Calculated properties

At the ωB97X-D3(BJ) level, gaseous ZnEtCl⁺ (doublet, cation of: chloro(ethyl)zinc) shows a zero-point energy of 1.717 eV.

According to ωB97X-D3(BJ), gaseous IrCp(SMe2)⁻ (doublet, anion of: (cyclopentadienyl)(dimethyl sulfide)iridium) has a zero-point energy of 4.337 eV.

At the ωB97X-D3(BJ) level, gaseous HfOBr⁺ (singlet, cation of: bromooxohafnium) shows a zero-point energy of 0.094 eV.

According to ωB97X-D3(BJ), gaseous WF5(NEt2)⁻ (doublet, anion of: (diethylamido)pentafluorotungsten) has a zero-point energy of 4.093 eV.

At the ωB97X-D3(BJ) level, gaseous TaCl3(OiPr) (name: trichloro(isopropoxo)tantalum) shows a zero-point energy of 2.789 eV.

According to ωB97X-D3(BJ), gaseous AlBr⁺ (doublet, cation of: aluminium monobromide) has a zero-point energy of 0.030 eV and a harmonic wavenumber of 479 cm-1.

At the ωB97X-D3(BJ) level, gaseous Ir(NH3)⁺ (triplet, cation of: ammineiridium) shows a zero-point energy of 1.077 eV, a lowest harmonic wavenumber of 500 cm-1 and a highest harmonic wavenumber of 3540 cm-1.

According to ωB97X-D3(BJ), gaseous SnCl3(dmae) (name: trichloro(2-dimethylaminoethoxo)tin) has a zero-point energy of 4.120 eV.

According to ωB97X-D3(BJ), gaseous GaCpCl2⁻ (doublet, rearranged, anion of: dichloro(cyclopentadienyl)gallium) has a zero-point energy of 2.312 eV.

According to ωB97X-D3(BJ), gaseous MnF⁻ (sextet, anion of: manganese monofluoride) has a zero-point energy of 0.030 eV and a harmonic wavenumber of 484 cm-1.

At the ωB97X-D3(BJ) level, gaseous TiH2⁻ (quartet, anion of: titanium dihydride) (remark: a ground state's spin is unsure) shows a zero-point energy of 0.186 eV.

At the ωB97X-D3(BJ) level, gaseous AlMe2(vinyl)⁻ (doublet, anion of: dimethyl(vinyl)aluminium) (remark: the ion is at best metastable) shows a zero-point energy of 3.030 eV.

At the ωB97X-D3(BJ) level, gaseous IrCl3Br⁺ (singlet, cation of: bromotrichloroiridium) shows a zero-point energy of 0.129 eV, a lowest harmonic wavenumber of 64 cm-1 and a highest harmonic wavenumber of 465 cm-1.

At the ωB97X-D3(BJ) level, gaseous RhCp(CO)(PF3)⁻ (doublet, anion of: carbonyl(cyclopentadienyl)(trifluorophosphine)rhodium) shows a zero-point energy of 2.719 eV.

At the ωB97X-D3(BJ) level, gaseous SiCl3(OiPr) (name: trichloro(isopropoxy)silane) shows a zero-point energy of 2.875 eV.

At the ωB97X-D3(BJ) level, gaseous SiH2(OEt)2 (name: diethoxysilane) shows a zero-point energy of 4.380 eV.